First-principles data

H4SnP2F2 in C2/m, -1% biaxial strain in the (001) plane
functional: PET-OMAD-S+D3(BJ) (machine-learned potential)
wavenumber of the lowest-lying optical phonon at the Brillouin zone centre (negative if imaginary): 51.84 cm⁻¹

KNaO<sub>6</sub>At<sub>2</sub> in No. 146
functional: TASK
harmonic average of the effective mass of holes over crystal directions: 0.358 mₑ

Hf<sub>2</sub>Ti<sub>3</sub>N<sub>4</sub> in No. 164
functional: PBEsol+DMFT
max. long-lived d moment (PM state): 0.165 μ_B
largest instantaneous d-shell moment m<sub>inst</sub>: 1.518 μ_B
quasiparticle mass enhancement: 1.181

CaMg5As4 in P-3m1, -1.5% biaxial strain in the (10-10) plane
functional: GGA-PBEsol
wavenumber of the lowest-lying optical phonon at the Brillouin zone centre (negative if imaginary): 66.52 cm⁻¹

HfZrW<sub>2</sub>V<sub>4</sub>Ge<sub>4</sub> in No. 107
functional: SCAN
ΔH<sub>f</sub>: -0.38 eV atom⁻¹

Zr<sub>6</sub>ScGa<sub>2</sub>C<sub>3</sub> in No. 12
functional: r²SCAN
wavenumber of the lowest-lying optical phonon at the Brillouin zone centre (negative if imaginary): -96.37 cm⁻¹

Na2PbGeSe4 in Cm, +0.75% biaxial strain in the (010) plane
functional: r²SCAN
volume: 25.6 Å³/atom

Cu<sub>2</sub>MgGeSe<sub>4</sub> in No. 121
functional: B3PW91
computed E<sub>g</sub>: 1.51 eV

Ti<sub>3</sub>Ir<sub>2</sub>NiInAl<sub>2</sub> in No. 38
functional: LDA
density of states within about 0.2 eV of the Fermi energy: 0.383 states/eV per atom

Co<sub>3</sub>Ga<sub>2</sub>Ge in No. 65
functional: PBEsol+DMFT
max. long-lived d moment (PM state): 0.320 μ_B
largest instantaneous d-shell moment m<sub>inst</sub>: 1.379 μ_B
quasiparticle mass enhancement: 1.612

NaC in No. 189
functional: GGA-PBEsol
computed E<sub>g</sub>: 2.94 eV

MgSiO<sub>3</sub> in No. 72
functional: r²SCAN
calculated density: 2.390 g/cm3
avg. NN distance r<sub>NN</sub>: 1.682 angstrom
cell parameter a: 9.487 angstrom
lattice parameter b: 10.76 angstrom
unit cell dimension c: 5.467 angstrom
Mg-site bond length averaged over the 4 nearest neighbours: 1.934 angstrom
experiment: MgSiO3 (phase not stated): density 3.192 g/cm³ (298 K, monoclinic crystals)

Mo<sub>2</sub>Ag<sub>2</sub>Cu in No. 107
functional: HSE
density of states within about 0.2 eV of the Fermi energy: 0.553 states/eV per atom

ordered Ba<sub>5</sub>Sb<sub>0.5</sub>P<sub>3.5</sub> in No. 5
functional: r2SCAN+rVV10
effective mass of electrons: 1.19 mₑ

VFeRhPt in No. 47, +1% strain applied along the [001] axis
functional: r²SCAN
remark: doubtful
density of states within about 0.2 eV of the Fermi energy: 0.507 states/eV per atom
mean carrier speed at the Fermi energy: 3.917 10⁵ m/s
spin polarization near E<sub>F</sub>: -75.41 %
maximum local spin moment: 3.160 μ_B
strain energy E<sub>s</sub>: 0.920 meV atom⁻¹
uniaxial stress (tension positive): 2.035 GPa

ZnScSe<sub>2</sub> in No. 166
functional: PET-OMat-S (machine-learned potential)
remark: without LO-TO splitting
highest Γ-point phonon frequency: 281 cm⁻¹

Lu<sub>2</sub>Sc<sub>4</sub>TaO<sub>12</sub> in No. 1
functional: HSE
remark: doubtful: the cells may differ in a second way, such as a distortion that only some of them made, so their differences needn't come from the stated change
formation energy referenced to the R-3 phases of Sc<sub>6</sub>TaO<sub>12</sub> and Lu<sub>6</sub>TaO<sub>12</sub>: 5.772 meV atom⁻¹

CaLaCu in No. 63
functional: GGA-PBEsol
Debye temperature derived from elastic moduli: 172.5 K

Nb<sub>3</sub>CN<sub>2</sub> in No. 139
functional: PBEsol+DMFT
max. long-lived d moment (PM state): 0.084 μ_B
largest instantaneous d-shell moment m<sub>inst</sub>: 1.631 μ_B
quasiparticle mass enhancement: 1.091

AgNCO in No. 11, uniaxial strain ∥ [100]: -4.5%, transverse dimensions constant
functional: r2SCANh
computed E<sub>g</sub> (direct): 4.335 eV

NaLi<sub>4</sub>NBr<sub>2</sub> in No. 166
functional: GGA-PBEsol
compression modulus: 34 GPa

MgAg<sub>2</sub>SiTe<sub>4</sub> in No. 121, -3% (100) biaxial strain
functional: r²SCAN
volume: 30.6 Å³/atom

LiGaSeS in No. 24
functional: rev-vdW-DF2
effective mass of electrons: 0.28 mₑ

WNbGeSi<sub>3</sub> in No. 123
functional: GGA-PBEsol
volume: 14.2 Å³/atom